Computed values

Calculations on Al₂CS in R3m (under biaxial strain of -2% in the (0001) plane) with HSE06@PBE yield a calculated band gap of 1.65 eV.
Calculations on HgSe₂Zn in R3m (under biaxial strain of +1% in the (0001) plane) with Stillinger-Weber (force field) yield a lowest optical phonon at the zone centre (negative if imaginary) of 55.43 cm⁻¹.
With HSE06@PBE, we obtain for O₆PbSnSr₂ in C2/m a calculated band gap of 1.84 eV.
With hybrid DFT (HSE06), we obtain for GeSi3 in P3m1 (-2% biaxial strain in the (10-10) plane) a calculated smallest direct gap of 1.043 eV.
Calculations on CdI2-type HfS₂ (+3% (0001) biaxial strain, out-of-plane dimension fixed) with MACE-MPA-0+D3(BJ) (machine-learned potential) yield a lowest optical phonon at the zone centre (negative if imaginary) of 152.7 cm⁻¹.
With DFT (PBEsol), we obtain for Au₂In in P6₃/mmc a volume of 18.6 Å³/atom.
Calculations on KO₂Sc in R3̄m (uniaxial strain ∥ [11̄00]: -1.5%) with DFT (PBE) yield a calculated band gap of 3.61 eV.
Calculations on β-GaSe in P6₃/mmc (at 1 gigapascals) with PET-OMAD-S+D3(BJ) (machine-learned potential) yield a lowest optical phonon at the zone centre (negative if imaginary) of 26.40 cm⁻¹.